r2SCAN run on antiperovskite Fe3SnC (Pm-3m) finished: shear modulus μ = 80 GPa, modulus of elasticity in tension = 203 GPa